Computed values

We ran r2SCAN+rVV10 on Bi2 Ge1 Se1 Y4 (#10) and found that its unscreened plasma energy of free electrons is 2.03 eV, its least unscreened plasma energy over polarisations is 1.86 eV, its lowest plasmon is 15.47 eV, its sunlight absorbed by an opaque piece is 60 %, its daylight through a 10 nm film is 40 % and its width of hyperbolic range is 0.00 eV.
When Y2ScInS6 (R3) is calculated with r2SCAN, the bulk over shear modulus is 2.91, the longitudinal sound speed is 5.49 km/s, the transverse sound speed is 2.67 km/s, the mean sound speed is 3.00 km/s, the Debye temperature is 312 K and the minimum lattice thermal conductivity is 0.73 W/(m K).
When Hf3 S8 Sb1 (#166) is calculated with r2SCAN+rVV10, the formation energy is -1.38 eV per atom.
When Mg1 Pd1 Zn1 (#74) is calculated with r2SCAN, the elastic constant (C11) is 172 GPa, the elastic constant (C12) is 47.2 GPa, the elastic constant (C13) is 83.2 GPa, the elastic constant (C22) is 208 GPa, the elastic constant (C23) is 79.6 GPa and the elastic constant (C33) is 162 GPa.
We ran HSE06 on Co1 O6 W1 Zn2 (#146) and found that its sizes of the largest moments within atomic spheres (Co) is 2.61 μB.
We ran r2SCAN on Ca1 N4 Ta2 (#63) and found that its mean Bader basin volume (Ca) is 11.1 Å³, its mean Bader basin volume (Ta) is 9.9 Å³ and its mean Bader basin volume (N) is 13.1 Å³.
We ran HSE06 on Ag1 I4 Pu1 (#10) and found that its calculated band gap is 2.15 eV.
When KNp3O9 (P1) is calculated with r2SCAN+U, the formation energy is -2.88 eV per atom.
When Br8 In1 Pu1 Tl2 (#10) is calculated with r2SCAN+rVV10, the electron density of states mass is 7.3 m_e, the effective density of conduction states at 300 K is 4.9e+20 per cm³, the distance to the next conduction band of its spin is 0.09 eV, the distance to the conduction bottom of the other spin is 0.42 eV, the hole density of states mass is 18 m_e and the effective density of valence states at 300 K is 1.9e+21 per cm³.
We ran r2SCAN on Ag1 Mg1 Sc1 Y1 (#216) and found that its electrons per atom (filled shells, Y 4d) is 2.5, its band centre from the Fermi level (filled shells, Y 4d) is -1.49 eV, its electrons per atom (filled shells, Sc 3d) is 1.8, its band centre from the Fermi level (filled shells, Sc 3d) is -1.21 eV, its electrons per atom (filled shells, Ag 4d) is 9.7 and its band centre from the Fermi level (filled shells, Ag 4d) is -4.97 eV.
We ran r2SCAN on Ga1 Ge1 La1 Zn2 (#129) and found that its mean Bader charge (La) is 1.49 e, its mean Bader charge (Zn) is -0.07 e, its mean Bader charge (Ga) is -0.38 e and its mean Bader charge (Ge) is -0.97 e.
When Mg1 Pd9 Ti2 (#123) is calculated with r2SCAN, the elastic constant (C11) is 225 GPa, the elastic constant (C12) is 149 GPa, the elastic constant (C13) is 145 GPa, the elastic constant (C33) is 219 GPa, the elastic constant (C44) is 99.4 GPa and the elastic constant (C66) is 105 GPa.
We ran r2SCAN on Au1 Ca1 Ga2 (#63) and found that its states at the Fermi level is 0.27 per eV per atom.
When Bi1 In1 Sc6 (#123) is calculated with r2SCAN, the shear modulus is 38.2 GPa, the Young's modulus is 95.7 GPa, the Poisson ratio is 0.25, the density is 5.22 g/cm³, the hydrostatic bulk modulus is 64.3 GPa and the universal anisotropy index is 0.80.
When Ir1 O4 Rb4 (#12) is calculated with r2SCAN, the calculated least direct gap is 1.09 eV and the calculated band gap with spin-orbit coupling is 0.92 eV.
We ran r2SCAN on Nb3GeB (Cmcm) and found that its formation energy is -0.59 eV per atom.
When Fe1 La2 N1 Pt1 (#123) is calculated with r2SCAN, the interband ε2 (3 eV) is 12 and the interband ε2 (5 eV) is 8.3.
When Fe1 Ga1 In1 O4 (#74) is calculated with r2SCAN+U shifted to the HSE06 gap, the calculated onset above band gap is 1.82 eV, the onset of direct absorption at 10 per μm is 4.12 eV, the direct absorption at 589 nm is 0.48 per μm and the efficiency of an ideal solar cell 0.5 μm thick by direct absorption is 8.8 %.
When RbCmSe₂ (#166) is calculated with r2SCAN+rVV10 shifted to the HSE06 gap, the refractive index at long wavelengths is 2.33, the electronic permittivity is 5.42, the refractive index at 589 nm is 2.50, the birefringence at long wavelengths is 0.154, the birefringence at 589 nm is 0.236 and the Abbe number is 8.7.
We ran r2SCAN on Al4 Ni1 Pt3 (#146) and found that its plasma frequency is 2.59 eV, its rms Fermi velocity is 4.60 ×10⁵ m/s, its resistivity times mean free path is 36.3 ×10⁻¹⁶ Ω m², its lowest plasma frequency is 2.54 eV, its highest plasma frequency is 2.62 eV and its resistivity times mean free path along best axis is 35.6 ×10⁻¹⁶ Ω m².
When Cu1 Mg30 Ni1 O32 (#123) is calculated with r2SCAN+U, the bulk over shear modulus is 1.35, the longitudinal sound speed is 9.38 km/s, the transverse sound speed is 5.73 km/s, the mean sound speed is 6.32 km/s, the Debye temperature is 895 K and the minimum lattice thermal conductivity is 2.6 W/(m K).
We ran r2SCAN on F7 Sr1 V1 (#11) and found that its hole mass (along b) is 3.4 m_e, its hole mass (at 19° from [10−1]) is 8.5 m_e and its hole mass (along [101]) is 12 m_e.
We ran r2SCAN+rVV10 on Ni2 S1 Se2 Ta1 (#11) and found that its interband ε2 (3 eV) is 12 and its interband ε2 (5 eV) is 4.8.
We ran r2SCAN on Mg2Ni3Sn2 (R3m) and found that its mean Bader basin volume (Mg) is 5.7 Å³, its mean Bader basin volume (Ni) is 17.3 Å³ and its mean Bader basin volume (Sn) is 24.3 Å³.